First-principles data

- trigonal VSe2 (space group P-3m1, #164), under 3 GPa pressure: LDA atomic volume 17.8 Å³ per atom
- NbCo2Pt (space group P4/mmm), on the lattice of NbCo2Ni: WC magnetization M 0.12 Bohr magnetons per atom
- NbW2Mo3S6Se6 (space group P-62m), -1.5% uniaxial strain along [0001]: GFN1-xTB (tight binding) N(E) within ~0.4 eV of EF 0.291 states/eV per atom, strain energy Es 1.145 meV/atom, uniaxial stress σ (positive in tension) -1.449 GPa
- tetragonal SnCdSe2 (space group P4/mmm, #123), uniaxial strain ∥ [001]: +1.2%: PBE atomic volume 25.8 Å³ per atom